First-principles data

hydroxylated wurtzite ZnO(0001), with 5.6 bridging OH per nm², surface Zn atom (bonded to 4 O, and to F of the adsorbate; 1.1 Å below the adsorbate-free surface's top heavy atom) beside intact adsorbed ClF3, coverage 0.92 per nm²; HSE06 ΔSCF on r2SCAN+rVV10 geometries (remark: its lab check passed, but had no case like this; the slab has an unscreened polarization field; partly dissociated, with a bond stretched by over 18%; the slab's own field lowers the top's lines by roughly 0.2 eV against the substrate's; at best metastable, as a reacted form is lower; a bond of the surface opens); Zn 2p3/2 BE shift from the substrate signal: 0.31 eV